We ran r2SCAN+rVV10 on WNi3Zn2 (P4/mmm) and found that its volume is 11.9 Å³/atom.
We ran PET-OMat-S (machine-learned potential) on Li2BaCd2SiGe (C2/m) and found that its volume is 23.0 Å³/atom.
When Sc2InF7 (Cmmm) is calculated with DFT-PBEsol, the volume is 14.2 Å³/atom.
When RbAlSe2 (Ama2) is calculated with DFT-HSE06, the volume is 36.6 Å³/atom.